DFT results

tetragonal Ba3TiS5 in I4/mcm, Al-for-Ti substitution (Al_Ti), Δμ at the growth limit of lowest defect ΔHf by r2SCAN+rVV10 with HSE06 band edges (remark: further charges may be stable) → formation energy with Fermi level in mid gap -0.33 eV